DFT results

Experimentally, TiO2 (rutile, P42/mnm) has a mean surface energy of 2.2 J/m² (calorimetry). SevenNet-0+D3(BJ) (machine-learned potential) gives the (100) surface plane of titanium(IV) oxide-B (5.9-Å-thick slab) a surface formation energy of 0.67 J/m2. Measurements on GaSb (F-43m) find a work function of 4 eV (single crystal, (100) face, p-type). PBEsol predicts that the (100) surface plane of GaSb (gallium(III) antimonide) (I-4m2, no. 119) (8.3-Å-thick slab) has a work function φ of 4.41 eV.